Crystal & Symmetry & Functional & Conduction-band effective mass [m_0] \\
\hline
monoclinic MoNaKS$_4$ & P2$_1$/m, #11 & r2SCAN+rVV10 & 0.98 \\